Q: What does rev-vdW-DF2 give for cyclo[C(C(CH)(CH3))CHCHC(CH3)CHCH] adsorbed on Ru(10-11)?
A: The shortest adsorbate-to-substrate C–Ru bond distance is 2.05 Å and the longest C-C bond length in the adsorbate is 1.52 Å.